DFT results

MgCd2Cl6 in C2/m by rVV10 => lowest optical phonon at the zone centre (negative if imaginary) 37.92 cm⁻¹
(100)-oriented VCoGe surface in Pnma, 6.0 Å thin film by r2SCAN => work function 3.54 eV
Pt3Ni7 in Pmm2, Cu_Ni center (site 3 of 7), substitution level 1/28 by PBEsol => density of states within about 0.4 eV of the Fermi level 1.486 states/eV per atom, spin polarisation near the Fermi level -46.93 %, net spin moment of the cell 19.94 μB, largest spin moment on one atom 0.709 μB
TaIrRh in P63/mmc, (10-10) surface, 15.2 Å film by r2SCAN => surface energy 2.51 J/m2
Cs2Li2ZrSe4 in C222, S_Se center, substitution level 1/16 by HSE06 => computed widest gap near the Fermi level 3.449 eV, computed gap between filled and empty levels 3.449 eV
Zr2RuZn in P4/mmm, Os substituting for Ru, 1 in 8 by PBEsol => substitution energy 0.11 eV
Fe3Ir in Pmmn by PET-OMat-S (machine-learned potential) => lowest optical phonon at the zone centre (negative if imaginary) 82.94 cm⁻¹
SrTiPt2Al in I-4m2, Sn_Al center, substitution level 1/5 by r2SCAN => substitution energy 0.57 eV
ZrAuCu in P-6m2 by HISS => computed band gap 0.00 eV
FePt3 in P4/mmm, Zn substituting for Pt (site 2 of 2), 1 in 24 by SevenNet-0 (machine-learned potential) => substitution energy -0.80 eV
RhCo2Ni3Al6 in P4mm, Pd_Rh center, substitution level 1/4 by BEEF-vdW => density of states within about 0.4 eV of the Fermi level 0.463 states/eV per atom, spin polarisation near the Fermi level 0.53 %, largest spin moment on one atom 0.041 μB
(001)-oriented Al2VO5 surface in Cmcm, 14.3 Å thin film by PBEsol => surface energy 1.01 J/m2
(110)-oriented CaMgAu2 surface in P4/mmm, 12.1 Å thin film by TM => work function 3.37 eV
Ni2PtF8, slab model of the (001) surface, film thickness ~8 Å, plane indexed on the ordered lattice, H replacing the outermost F atoms by HSE06 => computed band gap 4.71 eV
SrPtAu11 in P-1, neutral V_Au center (site 7 of 7), 26-atom supercell, elemental reference states by r2SCAN => defect formation energy 0.38 eV
In3Ga4P3As4 in R3m, neutral V_In center (next to 4 P), 42-atom supercell, elemental reference states by r2SCAN (remark: doubtful) => defect formation energy 4.23 eV
ReO3-type scandium fluoride by B1WC => computed widest gap near the Fermi level 8.295 eV, computed gap between filled and empty levels 8.295 eV
(100)-oriented HfTi2SiO8 surface in Cmm2, 9.6 Å thin film by HISS+SOC => computed band gap 3.53 eV
Zr2InSn in P4/mmm, neutral V_Sn center, cell size N_atoms = 32 by MS-B86bl => density of states within about 0.4 eV of the Fermi level 0.611 states/eV per atom
(010)-oriented La2CoAg surface in P21/m, 4.5 Å thin film by HSE06 (remark: doubtful) => density of states within about 0.2 eV of the Fermi level 0.419 states/eV per atom
InGa2Al3SbP5 in R3 by r2SCAN => mean electron mass 0.15 m_e
VAu6Ag in P4/mmm, neutral Vac_Au center (next to 8 Au and 4 V), cell size N_atoms = 32 by PBEsol => density of states within about 0.4 eV of the Fermi level 0.728 states/eV per atom, net spin moment of the cell 0.000 μB, largest spin moment on one atom 2.411 μB
Ni5Co2Cu4 in Cm by HSE06 => density of states within about 0.4 eV of the Fermi level 0.296 states/eV per atom, spin polarisation near the Fermi level -26.98 %, largest spin moment on one atom 2.207 μB
CsVS3, slab model of the (100) surface, film thickness ~10 Å, plane indexed on the ordered lattice, O replacing the outermost S atoms by MS1 => largest spin moment on one atom 1.166 μB